DFT results

formula  symmetry  system  method  remark  quadrupole coupling eQVzz/h of ¹⁷O [MHz]  net spin on the atom (in its Voronoi cell) [electrons]
o-HfO2  #29  interstitial O complexed with interstitial O (O_i–O_i), charge -1, spin 1/2, about C1 symmetry, nucleus: O with 1 O at 1.43 Å and 3 Hf at 2.08 to 2.69 Å, part of the defect, 3.0 Å from the atom with the most spin  r²SCAN on HSE06 geometries  this charge is never the stable one; the electron may be partly the host's own  -17.4  0.000
theta-Al2O3  #12  N dopant on an O site complexed with a N dopant on an O site (N_O–N_O), charge -1, spin 1/2, on the O site with 3 Al at a mean 1.79 Å and the O site with 3 Al at a mean 1.79 Å, about C2h symmetry, nucleus: O with 3 Al at 1.74 to 1.87 Å, 2.94 Å from the atom with the most spin, mean of 4 alike  r²SCAN on HSE06 geometries  this charge is never the stable one  3.76  -0.001